First-principles data

The reaction AsH2C(CH3)3(g) → AsHC(CH3)3* + H* (dissociative adsorption) at the two atoms of one dimer (bare Ge and bare Ge) on otherwise H-terminated Ge(001)-(2×1) (A = 2.56 nm² per surface cell) was studied in r²SCAN+rVV10, where its length of the new As-Ge bond in the product equals 2.43 Å and its length of the new H-Ge bond in the product equals 1.54 Å.